Formula	Theory	Calculated lower sheet's gap [eV]	Calculated upper sheet's gap [eV]
SnSe/GaSe bilayer	HSE06 with r2SCAN's spin-orbit shift	2.983	1.510
W0.25Mo0.75S2/PtSeTe bilayer	HSE06 with r2SCAN's spin-orbit shift	1.131	2.064